Computed values

Sr2RuAgN (P4/mmm, No. 123) was studied in HSE06 hybrid DFT, where its calculated band gap equals 0.00 eV.

Fe12NiGe3 (Pm-3m, No. 221) was studied in r2SCAN meta-GGA, where its field gradient Vzz (Ni) equals 0.00 ×10²¹ V/m², its field gradient Vzz (Ge) equals -1.22 ×10²¹ V/m², its field gradient's asymmetry (Ge) equals 0.00, its quadrupole coupling size (Ge) equals 5.78 MHz and its highest NQR line (Ge) equals 0.963 MHz.

Li2YCl5 (Cmcm, No. 63) was studied in r²SCAN+rVV10, where its hole mass (along c) equals 0.75 m_e, its hole mass (along b) equals 2.6 m_e and its hole mass (along a) equals 12 m_e.

Ti6PdSe2 (P-62m) was studied in r2SCAN meta-GGA, where its wavelength (dip in reflectance) equals 450 nm and its reflectance (dip in reflectance) equals 52 %.

Within r2SCAN meta-GGA, Ca2Pd2Pt (Immm) is found to have a reflectance (450 nm) of 50 %, a reflectance (550 nm) of 44 %, a reflectance (633 nm) of 44 % and a reflectance (650 nm) of 45 %.

Nb2Ni3Al (P63/mmc, No. 194) was studied in r2SCAN meta-GGA, where its mean Bader basin volume (Nb) equals 14.9 Å³, its mean Bader basin volume (Ni) equals 14.5 Å³ and its mean Bader basin volume (Al) equals 6.9 Å³.

Within r2SCAN meta-GGA, La3RhSi2 (Pnma, No. 62) is found to have a resistivity times mean free path along worst axis of 151 ×10⁻¹⁶ Ω m².

TlScSnCl6 (P312, No. 149) was studied in r²SCAN+rVV10, where its electron density of states mass equals 13 m_e, its effective density of conduction states at 300 K equals 1.1e+21 per cm³, its distance to the next conduction band equals 0.00 eV, its hole mass equals 6.2 m_e, its hole density of states mass equals 5.4 m_e and its effective density of valence states at 300 K equals 3.2e+20 per cm³.

Ba3Co(CN)3 (P63/m) was studied in r2SCAN meta-GGA, where its nearest neighbours (C–N) equals 1.24 Å, its nearest neighbours (Co–C) equals 1.75 Å and its nearest neighbours (Ba–N) equals 2.76 Å.

Within r2SCAN meta-GGA, MgZnSi2O6 (C2/c, No. 15) is found to have a quadrupole coupling size (Zn) of 27.9 MHz, a highest NQR line (Zn) of 8.22 MHz, a field gradient Vzz (Si) of -2.49 ×10²¹ V/m² and a field gradient's asymmetry (Si) of 0.27.

Ca2Cu2Sn3 (Cmcm) was studied in r2SCAN meta-GGA, where its mean Bader basin volume (Ca) equals 14.7 Å³, its mean Bader basin volume (Cu) equals 17.7 Å³ and its mean Bader basin volume (Sn) equals 32.3 Å³.

Within r²SCAN+rVV10, NiC2N2H4S4 (P21/c, No. 14) is found to have a mean Bader basin volume (Ni) of 13.8 Å³, a mean Bader basin volume (C) of 8.7 Å³, a mean Bader basin volume (N) of 16.1 Å³, a mean Bader basin volume (H) of 3.2 Å³ and a mean Bader basin volume (S) of 26.9 Å³.

TiRh5Al4 (P4/mmm) was studied in r2SCAN meta-GGA, where its unscreened plasma energy of free electrons equals 4.15 eV, its least unscreened plasma energy over polarisations equals 4.02 eV, its lowest plasmon equals 19.59 eV, its sunlight absorbed by an opaque piece equals 45 %, its daylight through a 10 nm film equals 28 % and its width of hyperbolic range equals 0.00 eV.

Within r2SCAN meta-GGA, NbRuRhPd (Pmmm, No. 47) is found to have a field gradient Vzz (Nb) of -0.85 ×10²¹ V/m², a field gradient's asymmetry (Nb) of 0.63, a quadrupole coupling size (Nb) of 6.60 MHz, a highest NQR line (Nb) of 1.06 MHz, a field gradient Vzz (Ru) of -4.13 ×10²¹ V/m² and a field gradient's asymmetry (Ru) of 0.44.

Within r2SCAN meta-GGA, the 121Sb Mössbauer spectrum of Ti4NiSb2 (I4/mcm) is found to have an isomer shift against InSb (Sb) of 1.22 mm/s, a quadrupole coupling (Sb) of 1.67 mm/s, a field gradient Vzz (Sb) of -3.81 ×10²¹ V/m² and a field gradient's asymmetry (Sb) of 0.43.

Within r²SCAN + SOC, C16H10FNOS (P-1) is found to have a valence spin splitting of 0.00 meV, a valence spin splitting coefficient α of 0.00 eV Å, a conduction spin splitting of 0.00 meV and a conduction spin splitting coefficient α of 0.00 eV Å.